gallium arsenide (F4̄3m), ordered alloy with Mg on 1 of 8 Ga sites, F4̄3m Ga₇MgAs₈ cell, zero net charge, [111] tensile loading, transverse and shear stresses relaxed; r2SCAN; [11̄0] lateral strain at a longitudinal tensile strain of 1%: -0.3 %; [11̄0] lateral strain at a longitudinal tensile strain of 2.5%: -0.6 %; [11̄0] lateral strain at a longitudinal tensile strain of 5%: -1.2 %; [11̄0] lateral strain at a longitudinal tensile strain of 7.5%: -1.6 %; [11̄0] lateral strain at a longitudinal tensile strain of 10%: -1.9 %; [11̄0] lateral strain at a longitudinal tensile strain of 12.5%: -2.1 %
purple plague (Fm3̄m), CaF2 prototype, tensile axis ∥ [110], all other σij = 0; r2SCAN; ε_trans (⊥ load, ⊥ [001]) at ε_axial = +15%: -0.7 %; ε_trans (⊥ load, ⊥ [001]) at ε_axial = +17.5%: -1.0 %; ε_trans (⊥ load, ⊥ [001]) at ε_axial = +20%: -1.3 %; ε_trans (⊥ load, ⊥ [001]) at ε_axial = +22.5%: -1.7 %; ε_trans (⊥ load, ⊥ [001]) at ε_axial = +25%: -2.3 %
indium phosphide (F4̄3m), pulled along [100] under a steady isostatic pressure of 8 GPa, otherwise free to deform, stress and strain zeroed after pressurization; r2SCAN (remark: past the first instability in r2SCAN); ε_trans (⊥ load, ⊥ [010]) at ε_axial = +33.8%: -10.6 %; ε_trans (⊥ load, ⊥ [010]) at ε_axial = +35%: -11.3 %
tantalum nitride (P6̄m2), WC structure, under uniaxial tensile stress along [21̄1̄0]; r2SCAN; ε_trans (⊥ load, ⊥ [0001]) at ε_axial = +1%: -0.3 %; ε_trans (⊥ load, ⊥ [0001]) at ε_axial = +2.5%: -0.7 %; ε_trans (⊥ load, ⊥ [0001]) at ε_axial = +5%: -1.3 %; ε_trans (⊥ load, ⊥ [0001]) at ε_axial = +7.5%: -1.9 %; ε_trans (⊥ load, ⊥ [0001]) at ε_axial = +10%: -2.6 %; ε_trans (⊥ load, ⊥ [0001]) at ε_axial = +12.5%: -3.2 %
gallium nitride (P6₃mc), wurtzite phase, tensile loading in the [21̄1̄0] direction under 4 GPa constant confining pressure, remaining stresses relaxed, stress and strain measured from the hydrostatically compressed state; r2SCAN; ε_trans (⊥ load, ⊥ [0001]) at ε_axial = +1%: -0.4 %; ε_trans (⊥ load, ⊥ [0001]) at ε_axial = +2.5%: -0.9 %; ε_trans (⊥ load, ⊥ [0001]) at ε_axial = +5%: -1.8 %; ε_trans (⊥ load, ⊥ [0001]) at ε_axial = +7.5%: -2.7 %; ε_trans (⊥ load, ⊥ [0001]) at ε_axial = +10%: -3.7 %; ε_trans (⊥ load, ⊥ [0001]) at ε_axial = +12.5%: -4.7 %
silicon (Fd3̄m), [221] tensile deformation with full transverse and shear relaxation; r2SCAN; ε_trans (⊥ load, ⊥ [11̄0]) at ε_axial = +15%: -4.1 %; ε_trans (⊥ load, ⊥ [11̄0]) at ε_axial = +17.5%: -5.1 %; ε_trans (⊥ load, ⊥ [11̄0]) at ε_axial = +20%: -6.0 %; ε_trans (⊥ load, ⊥ [11̄0]) at ε_axial = +22.5%: -7.4 %; ε_trans (⊥ load, ⊥ [11̄0]) at ε_axial = +25%: -8.4 %; ε_trans (⊥ load, ⊥ [11̄0]) at ε_axial = +27.5%: -6.1 %
tungsten (Im3̄m), [110] tensile deformation with full transverse and shear relaxation; r2SCAN (remark: past the first instability in r2SCAN); ε_trans (⊥ load, ⊥ [001]) at ε_axial = +22.5%: -3.6 %; ε_trans (⊥ load, ⊥ [001]) at ε_axial = +25%: -3.5 %; ε_trans (⊥ load, ⊥ [001]) at ε_axial = +27.5%: -3.5 %; ε_trans (⊥ load, ⊥ [001]) at ε_axial = +30%: -3.3 %; ε_trans (⊥ load, ⊥ [001]) at ε_axial = +32.5%: -3.3 %; ε_trans (⊥ load, ⊥ [001]) at ε_axial = +35%: -3.2 %
titanium disilicide (Fddd), C54 phase, b < a < c, uniaxial tension along [100], all other stress components relaxed; r2SCAN; ε_trans (⊥ load, ⊥ [010]) at ε_axial = +11.2%: -0.2 %; ε_trans (⊥ load, ⊥ [010]) at ε_axial = +11.6%: -0.2 %; ε_trans (⊥ load, ⊥ [010]) at ε_axial = +11.9%: -0.2 %; ε_trans (⊥ load, ⊥ [010]) at ε_axial = +12.2%: -0.1 %; ε_trans (⊥ load, ⊥ [010]) at ε_axial = +12.5%: -0.1 %
platinum dialuminide (Fm3̄m), CaF2 prototype, tensile axis ∥ [100], all other σij = 0; r2SCAN (remark: past the first instability in r2SCAN); ε_trans (⊥ load, ⊥ [010]) at ε_axial = +25%: -8.3 %; ε_trans (⊥ load, ⊥ [010]) at ε_axial = +27.5%: -8.8 %; ε_trans (⊥ load, ⊥ [010]) at ε_axial = +30%: -9.4 %; ε_trans (⊥ load, ⊥ [010]) at ε_axial = +32.5%: -9.8 %; ε_trans (⊥ load, ⊥ [010]) at ε_axial = +35%: -10.1 %; ε_trans (⊥ load, ⊥ [010]) at ε_axial = +37.5%: -10.5 %
Cu (Fm-3m), under a constant hydrostatic tension of 2 GPa, in tension along [111], other stresses relaxed, stress and strain counted from the hydrostatic state; r2SCAN (remark: past the first instability in r2SCAN); ε_trans (⊥ load, ⊥ [11̄0]) at ε_axial = +22.5%: -2.9 %; ε_trans (⊥ load, ⊥ [11̄0]) at ε_axial = +25%: -3.1 %; ε_trans (⊥ load, ⊥ [11̄0]) at ε_axial = +27.5%: -3.3 %
silicon carbide (F4̄3m), [111] tensile deformation with full transverse and shear relaxation; r2SCAN; [11̄0] lateral strain at a longitudinal tensile strain of 15%: -0.5 %; [11̄0] lateral strain at a longitudinal tensile strain of 17.5%: -0.4 %
germanium (Fd3̄m), ordered alloy with Sn on 1 of 2 Ge sites, F4̄3m GeSn cell, zero net charge, [111] tensile loading, transverse and shear stresses relaxed; r2SCAN; ε_trans (⊥ load, ⊥ [11̄0]) at ε_axial = +15%: -1.7 %; ε_trans (⊥ load, ⊥ [11̄0]) at ε_axial = +17.5%: -2.0 %; ε_trans (⊥ load, ⊥ [11̄0]) at ε_axial = +20%: -2.3 %; ε_trans (⊥ load, ⊥ [11̄0]) at ε_axial = +22.5%: -2.5 %
molybdenum (Im3̄m), under uniaxial compression along [111], all other stress components relaxed; r2SCAN (remark: past the first instability in r2SCAN); transverse strain along [11̄0] at 12% compressive strain: 4.2 %; transverse strain along [11̄0] at 14% compressive strain: 5.1 %; transverse strain along [11̄0] at 16% compressive strain: 6.0 %; transverse strain along [11̄0] at 18% compressive strain: 7.2 %; transverse strain along [11̄0] at 20% compressive strain: 8.5 %; transverse strain along [11̄0] at 22% compressive strain: 9.6 %
barium titanate (P4mm), tetragonal perovskite structure, in tension along [001], other stresses relaxed; r2SCAN (remark: in r2SCAN the structure is unstable, or nearly so, even before it's strained; the structure may change to another form before the highest stress); [100] lateral strain at a longitudinal tensile strain of 42.5%: -7.1 %; [100] lateral strain at a longitudinal tensile strain of 45%: -7.3 %; [100] lateral strain at a longitudinal tensile strain of 47.5%: -7.4 %; [100] lateral strain at a longitudinal tensile strain of 50%: -7.5 %; [100] lateral strain at a longitudinal tensile strain of 52.5%: -7.3 %; [100] lateral strain at a longitudinal tensile strain of 53.6%: -7.2 %
titanium nitride (Fm3̄m), under uniaxial compression along [111], all other stress components relaxed; r2SCAN; strain perpendicular to both the compression axis and [11̄0] at 12% axial shortening: 3.6 %; strain perpendicular to both the compression axis and [11̄0] at 14% axial shortening: 4.4 %; strain perpendicular to both the compression axis and [11̄0] at 16% axial shortening: 5.3 %; strain perpendicular to both the compression axis and [11̄0] at 18% axial shortening: 6.3 %; strain perpendicular to both the compression axis and [11̄0] at 19.3% axial shortening: 7.1 %; strain perpendicular to both the compression axis and [11̄0] at 20% axial shortening: 7.6 %
cobalt disilicide (Fm3̄m), CaF2 prototype, tensile axis ∥ [110], all other σij = 0; r2SCAN; ε_trans (⊥ load, ⊥ [001]) at ε_axial = +1%: 0.0 %; ε_trans (⊥ load, ⊥ [001]) at ε_axial = +2.5%: -0.1 %; ε_trans (⊥ load, ⊥ [001]) at ε_axial = +5%: -0.1 %; ε_trans (⊥ load, ⊥ [001]) at ε_axial = +7.5%: -0.2 %; ε_trans (⊥ load, ⊥ [001]) at ε_axial = +10%: -0.2 %; ε_trans (⊥ load, ⊥ [001]) at ε_axial = +12.5%: -0.3 %